We ran rev-vdW-DF2 on the reaction Pt(cyclo[CH2CH2CHCHCH2CHCHCH])(CH3)2* → Pt(CH3)2* + cyclo[CH2CH2CHCHCH2CHCHCH]* on Si-terminated PtSi(011) (axes b < a < c) (remark: the saddle is mainly another motion than the bond's breaking) and found that its Pt-C distance in the transition state (breaking bond) is 2.24 Å, its magnitude of the transition state's imaginary frequency (rigid slab) is 27 cm-1, its net Bader charge on the adsorbate in the transition state is -0.79 e and its zero-point correction to the forward barrier is -0.08 eV.